Simulation summary

r2SCAN+D4 gives a neutral C interstitial in C (Fd-3m) (32-atom cell) a total spin magnetic moment of the cell of 2 μ_B and a maximum spin magnetic moment on a single atom of 0.267 μ_B.

r²SCAN gives a neutral O self-interstitial (O<sub>i</sub>) in monoclinic Fe<sub>2</sub>TeSO<sub>8</sub>F<sub>2</sub> (C2) (28 atoms per supercell) a total spin magnetic moment of the cell of 0.000 μ_B and a maximum spin magnetic moment on a single atom of 3.918 μ_B.

r2SCAN+rVV10 predicts that a neutral vacancy on the W sublattice (VW) in 2H-WSe<sub>2</sub> (P6<sub>3</sub>/mmc) (24 atoms per supercell) (remark: doubtful) has a total spin magnetic moment of the cell of 0.184 μ_B and a maximum spin magnetic moment on a single atom of 0.029 μ_B.

PBE+D3 gives Hg substituting for Al in Al2AsPO8 (I-4) (1 in 4) (remark: doubtful) a total spin magnetic moment of the cell of 0.000 μ_B and a maximum spin magnetic moment on a single atom of 0.000 μ_B.

r2SCAN+D3(BJ) predicts that C substituting for N (next to 1 In and 5 Sc) in Sc3InAlN5 (Cm) (1 in 15) (remark: doubtful: the moment doesn't fit the electron count, so bands are partly filled on this k-mesh) has a total spin magnetic moment of the cell of 0.525 μ_B and a maximum spin magnetic moment on a single atom of 0.198 μ_B.

PBE+U gives a neutral Li interstitial in Na2NiAlF7 (Imma) (44-atom cell) (remark: doubtful: the moment doesn't fit the electron count, so bands are partly filled on this k-mesh) a total spin magnetic moment of the cell of 7.108 μ_B and a maximum spin magnetic moment on a single atom of 1.655 μ_B.

PBE predicts that an In-for-Zn substitution (InZn) (next to 4 S) in trigonal ordered Cd<sub>0.5</sub>Zn<sub>0.5</sub>S<sub>0.5</sub>Se<sub>0.5</sub> (P3m1) (12.5% In doping) (remark: doubtful: the moment doesn't fit the electron count, so bands are partly filled on this k-mesh) has a total spin magnetic moment of the cell of 0.667 μ_B and a maximum spin magnetic moment on a single atom of 0.158 μ_B.

PBEsol gives a neutral N vacancy (site 1 of 6) in Y3ScIn4Al4N12 (P3m1) (24-atom cell) (remark: doubtful) a total spin magnetic moment of the cell of 0.427 μ_B and a maximum spin magnetic moment on a single atom of 0.045 μ_B.